Computed values

| formula | space group | system | method | remark | result |
|---|---|---|---|---|---|
| Al₃Nb | I4/mmm, tetragonal | vacancy-assisted In migration, Al-site substitutional–vacancy pair, vacancy also on the Al site | r²SCAN | - | Bader atomic charge of indium in the transition-state configuration -0.74 e; transition-state indium magnetic moment 0 μB; relaxation volume ΔV_rel at the transition state 5.2 Å^3; d_min(In-Al) at the TS 2.75 Å; d_min(In-Nb) at the TS 2.88 Å |
| In atom dissolved interstitially in amorphous Ru₃₇Ta₃₇N₂₆ | - | optimized from starting points in the largest free-volume pockets, avg. over sites | r²SCAN | a learned potential made the glass | Bader charge of In at the saddle point of the lowest-barrier hop 0.15 e; Bader atomic volume of In at the saddle point of the lowest-barrier jump 18.7 Å^3; magnetic moment on In at the transition state for the lowest-energy-barrier hop 0 μB; NN distance of In (saddle point, lowest-barrier hop) 2.46 Å |
| MoP | P-6m2, hexagonal | vacancy-assisted In migration, P-site substitutional–vacancy pair, vacancy also on the P site | r²SCAN | - | Bader atomic charge of indium in the transition-state configuration -0.02 e; transition-state indium magnetic moment 0 μB; relaxation volume ΔV_rel at the transition state 7.1 Å^3; d_min(In-Mo) at the TS 2.47 Å; d_min(In-P) at the TS 2.47 Å |
| added indium atom in densified amorphous SiO₂ | - | for q = 0, averaged over cells with only the lowest-energy site of each counted | r²SCAN | the glass is a bond-switching model | electrons lost by In according to Bader charge analysis 0.45 e; total spin moment M_tot 1 μB |
| AlRu | Pm-3m, cubic | In_Ru | r²SCAN | - | QTAIM atomic charge q(In) -0.32 e; In magnetic moment 0 μB; relaxation volume ΔV_rel 7.8 Å^3; d_min(In-Al) 2.77 Å; d_min(In-Ru) 2.90 Å |
| Ge(100)-(2×1):H,OH with one of each on every dimer and all OH along the same edge of the row | - | In atom (in C2H6In; bonded to 2 C, and to 2 O of the surface) of the adsorbed product of the step O-H* + InMe3 → O-InMe2* + CH4, adsorbed at a surface density of 0.78 × 10¹⁴ per cm² | r2SCAN on r2SCAN+rVV10 geometries | the product may have lower forms | atoms-in-molecules (AIM) charge on In in the ground state 1.42 e; final-state Bader charge of In, including the core-hole charge 1.82 e; ΔN_Bader of the adsorbate (core-hole state minus ground state, overestimates charge transfer) 0.23 |
| clean (110)-oriented InP surface | - | In atom (in C2H6In; bonded to 2 C, and to 2 P of the surface) of the adsorbed product of the step InMe3 → InMe2* + Me*, adsorbed at a surface density of 0.68 × 10¹⁴ per cm² | r2SCAN on r2SCAN+rVV10 geometries | the product may have lower forms | atoms-in-molecules (AIM) charge on In in the ground state 1.14 e; final-state Bader charge of In, including the core-hole charge 1.36 e; ΔN_Bader of the adsorbate (core-hole state minus ground state, overestimates charge transfer) 0.50 |
| wurtzite GaN | P6₃mc, hexagonal | Hᵢ-In_Ga complex, charge +1, atom: In with 4 N at 2.08 to 2.23 Å, part of the defect | r²SCAN | - | QTAIM atomic charge of In in the ground state 1.59 e |
| Al₃Ru₂ | I4/mmm, tetragonal | vacancy-assisted In migration, Al-site substitutional–vacancy pair, vacancy also on the Al site | r²SCAN | - | Bader atomic charge of indium in the transition-state configuration -0.06 e; transition-state indium magnetic moment 0 μB; relaxation volume ΔV_rel at the transition state 1.2 Å^3; d_min(In-Ru) at the TS 2.62 Å; d_min(In-Al) at the TS 2.63 Å |
| Ta₄N₃ | I4/mmm, tetragonal | In_N, B1-derived structure with ordered vacancies, energetically preferred inequivalent site | r²SCAN | - | QTAIM atomic charge q(In) -0.94 e; In magnetic moment 0 μB; relaxation volume ΔV_rel 20.1 Å^3; d_min(In-Ta) 2.50 Å; d_min(In-N) 3.11 Å |
| Nb2N | P-31m | In migration by the interstitial mechanism | r²SCAN | - | Bader atomic charge of indium in the transition-state configuration -0.38 e; transition-state indium magnetic moment 0 μB; relaxation volume ΔV_rel at the transition state 21.4 Å^3; d_min(In-Nb) at the TS 2.39 Å; d_min(In-N) at the TS 2.76 Å |
| clean (100)-oriented TiN surface | - | In atom (in C2H6In; bonded to 2 C, and to N and Ti of the surface) of the adsorbed product of the step InMe3 → InMe2* + Me*, adsorbed at a surface density of 0.86 × 10¹⁴ per cm² | r2SCAN on r2SCAN+rVV10 geometries | the product may have lower forms | atoms-in-molecules (AIM) charge on In in the ground state 0.62 e; final-state Bader charge of In, including the core-hole charge 0.84 e; ΔN_Bader of the adsorbate (core-hole state minus ground state, overestimates charge transfer) 0.74 |